LiZnPS4 (I-4), (100) surface, 5.7 Å film
functional: PBEsol
γ_surf: 0.3 J/m^2

TaSb₂ (C2/m, no. 12)
functional: PBEsol
volume per atom: 22 Å^3/atom

Cu3In2AlO6 (C2/m), neutral O vacancy (next to 1 Al and 1 Cu), 36-atom cell, from the pure elements
functional: MACE-MPA-0 (machine-learned potential)
defect formation enthalpy ΔH_f: 4.4 eV

PtHfS₂Se₂ (Pm, no. 6)
functional: rev-vdW-DF2
unit-cell parameter a: 5.924 Å
cell parameter along the b axis: 3.663 Å
c-axis lattice parameter: 5.977 Å

Sn₂Ca₉GeO₃ (P3̄m1, no. 164)
functional: B3LYP
remark: doubtful: it includes the strain energy of another functional's geometry
ΔH_mix relative to Ca₃SnO (Pm3̄m) and Ca₃GeO (Pm3̄m): 3.125 meV/atom

MoHfN₂(112̄0) surface (P6̄m2, no. 187), film 8.8 angstroms in thickness
functional: PBE
calculated band-gap energy: 0.0 eV

Ni₅Pt₂IrSi₄ (P3m1, no. 156), Ag atom occupying a Ni lattice site (Ag_Ni) (next to 4 Ni, 3 Pt and 3 Si), 20% Ag-doped
functional: PBE
average DOS within approximately ±0.4 eV of the Fermi level: 0.395 states/eV per atom

ordered Sn₀.₅Ge₀.₅ (F4̄3m, no. 216), Al atom occupying a Sn lattice site (Al_Sn), 25% Al-doped
functional: PBEsol
unit-cell parameter a: 6.017 Å
average bond length at the dopant site (4 nearest neighbors): 2.506 Å
ΔV/V (per-atom volumes): -4.438 %

anatase TiO₂(110) surface, film 5.3 angstroms in thickness
functional: PBEsol
avg. NN distance r_NN: 1.810 Å
film thickness t from the outermost nuclear positions: 4.358 Å
shortest interatomic distance: 1.784 Å

C54 TiGe₂(010) surface, film 8.5 angstroms in thickness
functional: PBEsol
work function φ: 4.5 eV

Si₂GeN₄(010) surface (P2₁/m, no. 11), film 5.9 angstroms in thickness
functional: revPBE+D3(BJ)
remark: doubtful: it includes the strain energy of another functional's geometry
γ_surf: 2.8 J/m^2

ordered Sn₀.₂₅Si₀.₇₅ (P3m1, no. 156), neutral Sn-site vacancy (V_Sn), in the silicon-rich limit, using a cell of 36 atoms
functional: PBEsol
remark: doubtful
defect formation enthalpy ΔH_f: 2.4 eV

NiYC₂(010) surface (Amm2, no. 38), film 6.7 angstroms in thickness
functional: LDA
remark: doubtful: it includes the strain energy of another functional's geometry
γ_surf: 2.6 J/m^2

ordered ZrGe₀.₅Si₀.₅O₄ (I4̄, no. 82)
functional: PBE0
calculated widest gap in the density of states around E_F: 6.691 eV
calculated E_gap (HOMO-LUMO): 6.691 eV

Sn₃SiGeC₃(112̄0) surface (R3m, no. 160), film 3.6 angstroms in thickness
functional: revTPSS
IP: 4.3 eV

Ti3SnS8 (P-3m1)
functional: PBE+D3(BJ)
unit-cell parameter a: 6.942 Å
c-axis lattice parameter: 5.544 Å
crystallographic density D_x: 3.723 g/cc
avg. NN distance r_NN: 2.441 Å
avg. interlayer spacing: 5.544 Å

ordered LiTa₀.₅Nb₀.₅O₃ (R3, no. 146), neutral Ta-site vacancy (V_Ta), 40 atoms per supercell, pure elements as reference
functional: MACE-MPA-0 (machine-learned potential)
defect formation enthalpy ΔH_f: 17.3 eV

MgY2S4 (I41/amd), Ti substituting for Y, 1 in 8
functional: PBEsol
total spin moment m_s of the cell: 0.997 μB
maximum spin magnetic moment on a single atom: 0.698 μB

PbGeSSe(100) surface (Pmn2₁, no. 31), film 6.1 angstroms in thickness
functional: HSE06
IP: 4.6 eV

Nb(001) surface, film 4.9 angstroms in thickness
functional: PBEsol
work function φ: 3.7 eV
experimental value: work function 4.02 eV (bcc, single crystal, (001) face)

Y₂O₃(010) surface (Pbcn, no. 60), film 11.6 angstroms in thickness
functional: PET-MAD-S 1.6 (machine-learned potential)
γ_surf: 1.7 J/m^2
experimental value: Y2O3 (cubic, Ia-3): mean surface energy 1.66 J/m² (surface enthalpy)

Zn₂CdSSe₂ (Cm, no. 8)
functional: PBE
shortest interatomic distance: 2.357 Å

MgCdSe2 (P63mc), (10-10) surface, 7.5 Å film
functional: RPBE
IP: 5.7 eV

orthorhombic ZnSiN2 (Pna21), (010) surface, 9.5 Å film
functional: PBE
avg. NN distance r_NN: 1.792 Å
film thickness t from the outermost nuclear positions: 8.346 Å
shortest interatomic distance: 1.663 Å

Sb, (101̄1)-oriented slab, ca. 11 Å thick, outermost antimony exchanged for arsenic
functional: RPBE
remark: doubtful: a label or description may not fit the structure that was computed
work function φ: 4.7 eV

wurtzite GaP (P63mc), (10-10) surface, 13.2 Å film
functional: HSE06@PBE
IP: 5.6 eV
experimental value: GaP (F-43m): ionisation energy 6.01 eV

D019 Co₃W(0001) surface (P6₃/mmc, no. 194), film 6.1 angstroms in thickness
functional: PBE
γ_surf: 2.7 J/m^2

Ti₂WHfO₈ (Pm, no. 6), Sc atom occupying a Ti lattice site (Sc_Ti) (site 1 of 2), 1 of 8 replaced
functional: LDA
remark: doubtful
average DOS within approximately ±0.4 eV of the Fermi level: 0.158 states/eV per atom

ordered Cd₀.₂₅Hg₀.₂₅Zn₀.₅S (P3m1, no. 156)
functional: PBE+D4
CBM effective mass: 0.10 mₑ

B₃AlN₄(112̄0) surface (P3m1, no. 156), film 5.4 angstroms in thickness
functional: LDA
remark: doubtful: it includes the strain energy of another functional's geometry
γ_surf: 1.3 J/m^2

MoTaS₃Te (P3m1, no. 156), neutral antisite Te on the Mo sublattice (Te_Mo), 24 atoms per supercell, pure elements as reference
functional: PBE+D3(BJ)
defect formation enthalpy ΔH_f: 4.2 eV

AlYO₃ (P3m1, no. 156)
functional: PBE
CBM effective mass: 0.39 mₑ